With r2SCAN, we obtain for tetragonal ScPd14Au (space group P4/mmm, No. 123) a width of the hyperbolic region of 0.00 eV and an average imaginary part of the interband relative permittivity (800–2500 nm) of 52.
Calculations on tetragonal SrY2Ag (space group P4mm, No. 99) with r2SCAN yield a width of the hyperbolic region of 0.00 eV and an average imaginary part of the interband relative permittivity (800–2500 nm) of 28.
With r²SCAN+rVV10, we obtain for monoclinic SrRhPdBi2 (space group P21/m, No. 11) a width of the hyperbolic region of 0.00 eV and an average imaginary part of the interband relative permittivity (800–2500 nm) of 28.
Calculations on MgPt6Zn5 (space group Immm) with r2SCAN yield a width of the hyperbolic region of 0.00 eV and an average imaginary part of the interband relative permittivity (800–2500 nm) of 14.
With r2SCAN, we obtain for tetragonal ScMgRh5P2 (space group P4/mmm, No. 123) a width of the hyperbolic region of 0.00 eV and an average imaginary part of the interband relative permittivity (800–2500 nm) of 42.
With r2SCAN, we obtain for tetragonal Sr2Au3Al4Sn (space group P-4m2, No. 115) a width of the hyperbolic region of 0.00 eV and an average imaginary part of the interband relative permittivity (800–2500 nm) of 34.
Calculations on trigonal LaMg2P2 (space group P-3m1, No. 164) with r2SCAN yield a width of the hyperbolic region of 0.85 eV and an average imaginary part of the interband relative permittivity (800–2500 nm) of 3.9.
With r2SCAN, we obtain for tetragonal Nb2MoRu (space group P4/mmm, No. 123) a width of the hyperbolic region of 0.00 eV and an average imaginary part of the interband relative permittivity (800–2500 nm) of 42.
Calculations on Y3Mg3CuAgAl (space group P-6) with r2SCAN yield a width of the hyperbolic region of 0.00 eV and an average imaginary part of the interband relative permittivity (800–2500 nm) of 37.
Calculations on La2Pt4Ga3As (space group P-4m2) with r2SCAN yield a width of the hyperbolic region of 0.00 eV and an average imaginary part of the interband relative permittivity (800–2500 nm) of 40.
Calculations on La2MgRh3Sn4 (space group P-4m2) with r2SCAN yield a width of the hyperbolic region of 0.00 eV and an average imaginary part of the interband relative permittivity (800–2500 nm) of 31.
With r2SCAN, we obtain for trigonal LaYPt2Si2 (space group P-3m1, No. 164) a width of the hyperbolic region of 0.00 eV and an average imaginary part of the interband relative permittivity (800–2500 nm) of 33.
Calculations on orthorhombic Ni8ZnSi2 (space group Immm, No. 71) with r2SCAN yield a width of the hyperbolic region of 0.00 eV and an average imaginary part of the interband relative permittivity (800–2500 nm) of 54.
With r2SCAN, we obtain for Mg2HfZn6 (space group Immm) a width of the hyperbolic region of 0.00 eV and an average imaginary part of the interband relative permittivity (800–2500 nm) of 55.
With r2SCAN, we obtain for monoclinic Ag5GaAl6 (space group C2/m, No. 12) a width of the hyperbolic region of 0.00 eV and an average imaginary part of the interband relative permittivity (800–2500 nm) of 64.
Calculations on Y4Pt3Au (space group Pmm2) with r2SCAN yield a width of the hyperbolic region of 0.00 eV and an average imaginary part of the interband relative permittivity (800–2500 nm) of 32.
Calculations on vulcanite CuTe (space group Pmmn) with r²SCAN+rVV10 yield a width of the hyperbolic region of 1.37 eV and an average imaginary part of the interband relative permittivity (800–2500 nm) of 10.
Calculations on orthorhombic YAg5Al7 (space group Imm2, No. 44) with r2SCAN yield a width of the hyperbolic region of 0.00 eV and an average imaginary part of the interband relative permittivity (800–2500 nm) of 39.
With r2SCAN, we obtain for monoclinic Ba2Mg3Ag2 (space group C2/m, No. 12) a width of the hyperbolic region of 0.00 eV and an average imaginary part of the interband relative permittivity (800–2500 nm) of 40.
With r2SCAN, we obtain for orthorhombic ScHfZn3 (space group Cmcm, No. 63) a width of the hyperbolic region of 0.00 eV and an average imaginary part of the interband relative permittivity (800–2500 nm) of 37.
With r2SCAN, we obtain for monoclinic Sr5Pt2Ga5 (space group C2/m, No. 12) a width of the hyperbolic region of 0.00 eV and an average imaginary part of the interband relative permittivity (800–2500 nm) of 30.
With r2SCAN, we obtain for tetragonal SrMg2In9 (space group P4/mmm, No. 123) a width of the hyperbolic region of 0.00 eV and an average imaginary part of the interband relative permittivity (800–2500 nm) of 87.
With r²SCAN+rVV10, we obtain for tetragonal ZnAuTe2 (space group I-42d, No. 122) a width of the hyperbolic region of 0.00 eV and an average imaginary part of the interband relative permittivity (800–2500 nm) of 13.
Calculations on hexagonal Ca2Pd6Sb3 (space group P-62m, No. 189) with r2SCAN yield a width of the hyperbolic region of 0.00 eV and an average imaginary part of the interband relative permittivity (800–2500 nm) of 34.